Q: What does HSE12s give for a neutral S vacancy (next to 1 Ni) in a sheet of NiTa2S6 (27-atom cell) (remark: doubtful)?
A: The net spin magnetisation per cell is 1.986 Bohr magnetons.

Task: estimate the SOGGA11 result for a Fe<sub>Ga</sub> center (site 2 of 5) in Ga<sub>5</sub>Al<sub>3</sub>N<sub>7</sub>P in P3m1, No. 156 (with 20% iron) (remark: doubtful: the moment doesn't fit the electron count, so bands are partly filled on this k-mesh).
Answer: net spin magnetisation per cell 3.666 Bohr magnetons and maximum site-projected spin moment 3.163 Bohr magnetons

Task: estimate the r²SCAN result for an I<sub>S</sub> center (site 1 of 2) in Zn<sub>3</sub>S<sub>2</sub>Te in P3m1, No. 156 (with 25% iodine).
Answer: net spin magnetisation per cell 0.968 Bohr magnetons and maximum site-projected spin moment 0.244 Bohr magnetons

Task: estimate the mTASK result for an As<sub>S</sub> center (site 1 of 3) in lithium barium gallium sulfide (LiBa<sub>2</sub>GaS<sub>4</sub>) in P2<sub>1</sub>/m, No. 11 (on 1 of 16 sublattice sites).
Answer: net spin magnetisation per cell 1 Bohr magnetons and maximum site-projected spin moment 0.403 Bohr magnetons

Q: What does r²SCAN give for an As<sub>S</sub> center (site 2 of 2) in scandium indium sulfide (ScIn<sub>3</sub>S<sub>6</sub>) in R3, No. 146 (on 1 of 18 sublattice sites)?
A: The net spin magnetisation per cell is 1 Bohr magnetons and the maximum site-projected spin moment is 0.441 Bohr magnetons.

Task: estimate the PBEsol result for a Cu<sub>i</sub>[0] center in potassium cadmium bromide (K<sub>4</sub>CdBr<sub>6</sub>) in R-3c, No. 167 (cell size N<sub>atoms</sub> = 44) (remark: doubtful: the moment doesn't fit the electron count, so bands are partly filled on this k-mesh).
Answer: net spin magnetisation per cell 0.750 Bohr magnetons and maximum site-projected spin moment 0.275 Bohr magnetons

Task: estimate the rev-vdW-DF2 result for a Te<sub>Bi</sub>[0] center (site 3 of 4) in Bi<sub>4</sub>S<sub>3</sub>Te<sub>3</sub> in Cm, No. 8 (cell size N<sub>atoms</sub> = 30) (remark: doubtful: the moment doesn't fit the electron count, so bands are partly filled on this k-mesh).
Answer: net spin magnetisation per cell 0.552 Bohr magnetons and maximum site-projected spin moment 0.093 Bohr magnetons

Task: estimate the r²SCAN+rVV10 result for a Ni<sub>Al</sub>[0] center in RhCoNiAl intermetallic in I-4m2, No. 119 (cell size N<sub>atoms</sub> = 32) (remark: doubtful).
Answer: net spin magnetisation per cell 24.08 Bohr magnetons

Task: estimate the r²SCAN+D3(BJ) result for a V<sub>I</sub>[0] center (site 2 of 2) in ZrS<sub>2</sub>I<sub>2</sub> in P-1, No. 2 (cell size N<sub>atoms</sub> = 30).
Answer: net spin magnetisation per cell 1 Bohr magnetons and maximum site-projected spin moment 0.314 Bohr magnetons

Q: What does r²SCAN give for an O<sub>F</sub> center (site 1 of 3) in tin fluoride (SnF<sub>3</sub>) in C2/c, No. 15 (on 1 of 36 sublattice sites)?
A: The net spin magnetisation per cell is 1.002 Bohr magnetons and the maximum site-projected spin moment is 0.400 Bohr magnetons.

Q: What does r²SCAN give for I substituting for Te in LiLuSTe in P3m1 (1 in 9) (remark: doubtful: the moment doesn't fit the electron count, so bands are partly filled on this k-mesh)?
A: The net spin magnetisation per cell is 0.750 Bohr magnetons and the maximum site-projected spin moment is 0.035 Bohr magnetons.

Q: What does HISS give for a H<sub>i</sub>[0] center in titanium manganese selenide (Ti<sub>4</sub>MnSe<sub>8</sub>) in I-4m2, No. 119 (cell size N<sub>atoms</sub> = 26)?
A: The net spin magnetisation per cell is 13 Bohr magnetons and the maximum site-projected spin moment is 4.417 Bohr magnetons.

Task: estimate the r²SCAN result for a V<sub>Sc</sub>[0] center (site 2 of 2) in lithium scandium tantalum oxide (LiSc<sub>2</sub>TaO<sub>6</sub>) in R3, No. 146 (cell size N<sub>atoms</sub> = 70).
Answer: net spin magnetisation per cell 1 Bohr magnetons and maximum site-projected spin moment 0.765 Bohr magnetons

Q: What does HSE06 give for a neutral N interstitial in Sr3LaFe4O12 in Im-3m (40-atom cell) (remark: doubtful)?
A: The net spin magnetisation per cell is 33 Bohr magnetons.

Q: What does r²SCAN+rVV10 give for Pb substituting for In (site 1 of 2) in YScInN3 in C2 (1 in 6)?
A: The net spin magnetisation per cell is 1 Bohr magnetons and the maximum site-projected spin moment is 0.174 Bohr magnetons.

Q: What does r²SCAN give for a Gd<sub>Y</sub> center in barium yttrium fluoride (BaYF<sub>5</sub>) in P4/mmm, No. 123 (on 1 of 4 sublattice sites)?
A: The net spin magnetisation per cell is 7 Bohr magnetons and the maximum site-projected spin moment is 6.752 Bohr magnetons.

Task: estimate the r²SCAN result for a Sn<sub>B</sub> center in CuBC<sub>4</sub>N<sub>4</sub> in P-43m, No. 215 (on 1 of 4 sublattice sites).
Answer: net spin magnetisation per cell 1 Bohr magnetons and maximum site-projected spin moment 0.039 Bohr magnetons

Q: What does PBEsol give for a Zr<sub>Ti</sub> center in TiCo<sub>2</sub>Al<sub>2</sub> intermetallic in I4/mmm, No. 139 (on 1 of 5 sublattice sites)?
A: The net spin magnetisation per cell is 12.89 Bohr magnetons and the maximum site-projected spin moment is 1.337 Bohr magnetons.

Q: What does r²SCAN give for Cr substituting for Ge in chalcopyrite CdGeAs2 in I-42d (1 in 8)?
A: The net spin magnetisation per cell is 2 Bohr magnetons and the maximum site-projected spin moment is 2.773 Bohr magnetons.

Q: What does BEEF-vdW give for a V<sub>P</sub>[0] center (site 1 of 3) in InAl<sub>5</sub>P<sub>3</sub>Sb<sub>3</sub> in P3m1, No. 156 (cell size N<sub>atoms</sub> = 48) (remark: doubtful: the moment doesn't fit the electron count, so bands are partly filled on this k-mesh)?
A: The net spin magnetisation per cell is 0.758 Bohr magnetons and the maximum site-projected spin moment is 0.060 Bohr magnetons.

Q: What does PBEsol give for a V<sub>Cu</sub>[0] center (next to 4 Co, 6 Cu and 2 Pt) in Co<sub>2</sub>PtCu<sub>5</sub> intermetallic in Cmmm, No. 65 (cell size N<sub>atoms</sub> = 32) (remark: doubtful)?
A: The net spin magnetisation per cell is 13.99 Bohr magnetons.

Q: What does optB88-vdW give for a Rb<sub>Ba</sub> center in barium lanthanum tantalum oxide (Ba<sub>2</sub>LaTaO<sub>6</sub>) in C2/m, No. 12 (with 25% rubidium)?
A: The net spin magnetisation per cell is 0.995 Bohr magnetons and the maximum site-projected spin moment is 0.366 Bohr magnetons.

Task: estimate the LDA result for a neutral Br vacancy in tetragonal BiOBr in P4/nmm (24-atom cell) (remark: doubtful).
Answer: net spin magnetisation per cell 0.320 Bohr magnetons and maximum site-projected spin moment 0.015 Bohr magnetons

Task: estimate the r²SCAN result for a Ta<sub>Zr</sub> center (site 4 of 4) in strontium zirconium oxide (Sr<sub>4</sub>Zr<sub>4</sub>O<sub>11</sub>) in P1, No. 1 (on 1 of 8 sublattice sites) (remark: doubtful: the moment doesn't fit the electron count, so bands are partly filled on this k-mesh).
Answer: net spin magnetisation per cell 0.629 Bohr magnetons and maximum site-projected spin moment 0.117 Bohr magnetons